DFT results

Compound & Space group & Case & Functional & Result \\
\hline
LiSrBi & Pnma & - & r²SCAN+rVV10 & Bi 6s electron count per atom (filled states) 1.8; centre of gravity of the occupied Bi 6s states with respect to the top of the valence band -10.34 eV; Bi 6p electron count per atom (filled states) 4.9; centre of gravity of the occupied Bi 6p states with respect to the top of the valence band -1.81 eV \\
Yb3SiO & Pnma & - & r2SCAN & computed Eg^SOC 0.00 eV \\
La2CoAgIn intermetallic & No. 123 & - & r2SCAN & bulk resistivity times mean free path along the axis where the product is largest 24.7 ×10⁻¹⁶ Ω m² \\
Y2PtCuGa4 intermetallic & No. 38 & - & r2SCAN & real part of the dielectric function at 633 nm 0.43; absorptive part ε2 of the complex permittivity for 633 nm light 24 \\
Rb3Sm2HoTe6 (rubidium samarium holmium telluride) & No. 12 & - & r²SCAN+rVV10 & a-axis electron effective mass 0.42 m₀; me* along b 0.42 m₀; effective mass of electrons along the ab-plane normal 0.72 m₀ \\
Ti3Ni2Pd2As4 (titanium nickel palladium arsenide) & No. 6 & - & r2SCAN & ωp 1.02 eV; Fermi velocity vF (rms) 2.02 ×10⁵ m/s; resistivity–mean free path product (ρλ) 102 ×10⁻¹⁶ Ω m²; lowest plasma frequency ωp 0.80 eV; maximum Drude plasma frequency 1.16 eV; electrical resistivity times electron mean free path (ρ·λ) for transport along the best axis 83.1 ×10⁻¹⁶ Ω m² \\
Na10O3Cl4 & I4/mmm & - & r2SCAN & me* (∥ ab) 0.40 m₀; electron effective mass me* along the c direction 0.42 m₀ \\
Cs2RbSr2Br7 (cesium rubidium strontium bromide) & No. 139 & - & r²SCAN+rVV10 & nearest-neighbour Sr–Br distance 2.94 Å; nearest-neighbour Cs–Br distance 3.51 Å; nearest-neighbour Rb–Br distance 4.04 Å \\
RbNaSn2Br6 (rubidium sodium tin bromide) & No. 146 & - & r²SCAN+rVV10 & energy separation ΔE to the next valence band 1.89 eV \\
RuAgZn2 intermetallic & No. 123 & 99Ru Mössbauer effect & r2SCAN & δIS (Ru, rel. to Ru metal) -0.71 mm/s; e²qQ for Ru -0.03 mm/s; principal EFG component Vzz at the Ru site -0.34 ×10²¹ V/m²; quadrupole asymmetry parameter for ruthenium 0.00 \\
Sr4GeSi & R-3m & - & r2SCAN & ΔEf -0.55 eV/atom \\
C6H14N8O2 & No. 15 & - & r²SCAN+rVV10 & ⟨q_Bader⟩(C) 0.39 e; ⟨q_Bader⟩(H) 0.29 e; ⟨q_Bader⟩(O) -1.27 e; ⟨q_Bader⟩(N) -0.47 e \\
NiRh6Cu intermetallic & No. 12 & - & r2SCAN & nearest-neighbour Ni–Rh distance 2.62 Å; Rh–Rh nearest-neighbor distance 2.63 Å; nearest-neighbour Rh–Cu distance 2.65 Å \\
Li2MgPd2ZnGa2 & No. 115 & - & r2SCAN & average QTAIM atomic volume of Li 3.3 Å^3; average QTAIM atomic volume of Mg 6.1 Å^3; average QTAIM atomic volume of Pd 24.6 Å^3; average QTAIM atomic volume of Zn 15.1 Å^3; average QTAIM atomic volume of Ga 19.3 Å^3 \\
Hf4GaN2 & Cmcm & - & r2SCAN & L* value 75; color coordinate a* 2; b* value 5; C*ab 5 \\
C14H15NO4 & No. 15 & - & r²SCAN+rVV10 & energy separation ΔE to the next valence band 0.00 eV \\